Simulation summary

PBEsol run on La₃YO₆ in P6̄m2, hexagonal, point defect Y_La× (site 2 of 3), 30-atom cell, from the pure elements finished: formation energy = -0.12 eV
r2SCAN+rVV10 run on HfPdNiAl in P6₃mc, hexagonal, point defect Pd_Hf×, 32-atom cell, from the pure elements finished: formation energy = 2.01 eV
HSE06 run on Ir₂InO₆ in P3̄1m, trigonal, point defect V_O×, 27-atom cell, from the pure elements (remark: doubtful: it includes the strain energy of another functional's geometry) finished: formation energy = 3.32 eV
PBEsol run on Rb₄MnBr₆ in R3̄c, rhombohedral, point defect V_Rb× (6-fold site), 44-atom cell, from the pure elements finished: formation energy = 3.33 eV
WC run on Ba₈La in I4/mmm, tetragonal, point defect V_Ba× (next to 10 Ba and 2 La), 27-atom cell, La-rich (remark: doubtful: it includes the strain energy of another functional's geometry) finished: formation energy = 2.14 eV
HSE06 run on Ta₂W₃MoN₆ in P3m1, trigonal, point defect V_N× (next to 3 Mo and 1 W), 48-atom cell, from the pure elements (remark: doubtful: it includes the strain energy of another functional's geometry) finished: formation energy = 0.40 eV
LDA run on Ga₄TeS₃ in P3m1, trigonal, point defect Te_S× (site 1 of 3), 32-atom cell, from the pure elements (remark: doubtful: it includes the strain energy of another functional's geometry) finished: formation energy = 0.78 eV
MACE-MPA-0 (machine-learned potential) run on Y₂CoZn in P4/mmm, tetragonal, point defect V_Zn×, 32-atom cell, from the pure elements finished: formation energy = 1.16 eV
r2SCAN+D3(BJ)-ATM run on Ca₃Al₄Sn₂ in P31m, trigonal, point defect Ca_Sn×, 54-atom cell, from the pure elements finished: formation energy = 2.67 eV
MACE-MPA-0 (machine-learned potential) run on ScIn₆AlN₈ in C2/m, monoclinic, point defect V_In× (site 1 of 3), 32-atom cell, from the pure elements finished: formation energy = 1.96 eV
PBEsol run on TiPdNi₄ in F4̄3m, cubic, point defect V_Pd×, 24-atom cell, from the pure elements finished: formation energy = 2.62 eV
PET-OMAD-S (machine-learned potential) run on MgLa14Bi in P4/mmm, neutral Mg-on-La antisite (site 5 of 5), 32-atom cell, from the pure elements finished: formation energy = -0.52 eV